{"compound": "CeRhGa", "space_group": "Pnma", "method": "r2SCAN", "site-projected magnetic moment of Ce [μB]": 0.82, "site-projected magnetic moment of Rh [μB]": -0.04}
{"compound": "CdMn7O12", "space_group": "Im-3, cubic", "method": "r2SCAN+U", "site-projected magnetic moment of O [μB]": -0.04}
{"compound": "NaLiMn(CO3)(PO4)", "space_group": "P21, monoclinic", "method": "r2SCAN+U", "site-projected magnetic moment of Mn [μB]": 3.36}
{"compound": "CsNiO2", "space_group": "C2/m", "method": "r2SCAN+U", "site-projected magnetic moment of Ni [μB]": 0.82}
{"compound": "Mg6CrS8", "space_group": "Fm-3m, cubic", "method": "r2SCAN", "site-projected magnetic moment of Cr [μB]": 2.68}
{"compound": "Zr3AuZn3", "space_group": "Imm2, orthorhombic", "method": "r2SCAN", "site-projected magnetic moment of Au [μB]": 0.03}
{"compound": "Ag7CoF12", "space_group": "P-1, triclinic", "method": "r2SCAN+U", "site-projected magnetic moment of Co [μB]": 3.07}
{"compound": "Zr3VTe8", "space_group": "C2/m, monoclinic", "method": "r2SCAN+rVV10", "site-projected magnetic moment of V [μB]": 1.90}
{"compound": "Ag5CuCl8", "space_group": "I-4, tetragonal", "method": "r2SCAN+U+rVV10", "site-projected magnetic moment of Cu [μB]": 0.53}
{"compound": "FeNb4Se8", "space_group": "P63/mmc, hexagonal", "method": "r2SCAN", "site-projected magnetic moment of Fe [μB]": 3.24}
{"compound": "Y2Fe5Si4", "space_group": "Fmmm, orthorhombic", "method": "r2SCAN", "site-projected magnetic moment of Y [μB]": -0.08}
{"compound": "Fr2KGdCl6", "space_group": "Fm-3m, cubic", "method": "r2SCAN+rVV10", "site-projected magnetic moment of Gd [μB]": 6.94}
{"compound": "K3GdAs2S8", "space_group": "C2/c, monoclinic", "method": "r2SCAN+rVV10", "site-projected magnetic moment of Gd [μB]": 6.99}
{"compound": "KEuIrH6", "space_group": "F-43m, cubic", "method": "r2SCAN", "site-projected magnetic moment of Eu [μB]": 6.83}
{"compound": "HfFePt2", "space_group": "P4/mmm, tetragonal", "method": "r2SCAN", "site-projected magnetic moment of Hf [μB]": -0.29, "site-projected magnetic moment of Fe [μB]": 2.67, "site-projected magnetic moment of Pt [μB]": 0.05}
{"compound": "RbVTe2", "space_group": "C2/c, monoclinic", "method": "r2SCAN+rVV10", "site-projected magnetic moment of V [μB]": 1.99, "site-projected magnetic moment of Te [μB]": -0.10}
{"compound": "Li6CaAmO6", "space_group": "P-31c, trigonal", "method": "r2SCAN", "site-projected magnetic moment of Am [μB]": 4.64, "site-projected magnetic moment of O [μB]": -0.03}
{"compound": "Li4Pu3AsS8", "space_group": "R-3m", "method": "r2SCAN", "site-projected magnetic moment of Pu [μB]": 4.70, "site-projected magnetic moment of As [μB]": 0.04}
{"compound": "Fe6RhPt", "space_group": "P4/mmm, tetragonal", "method": "r2SCAN", "site-projected magnetic moment of Rh [μB]": 1.02, "site-projected magnetic moment of Pt [μB]": 0.60}
{"compound": "UOIBr", "space_group": "Pc", "method": "r2SCAN+rVV10", "site-projected magnetic moment of U [μB]": 1.58, "site-projected magnetic moment of O [μB]": -0.06}
{"compound": "SrScMg2", "space_group": "P4/mmm", "method": "r2SCAN", "site-projected magnetic moment of Sc [μB]": 0.18}
{"compound": "Cs3WBr8", "space_group": "Cmc21, orthorhombic", "method": "r2SCAN+U+rVV10", "site-projected magnetic moment of W [μB]": 1.34}
{"compound": "BaLaSi", "space_group": "Pnma, orthorhombic", "method": "r2SCAN", "site-projected magnetic moment of Ba [μB]": 0.14, "site-projected magnetic moment of La [μB]": 0.17}
{"compound": "Cs2CaZn3F12", "space_group": "R-3m, rhombohedral", "method": "r2SCAN", "site-projected magnetic moment of Zn [μB]": 0.23}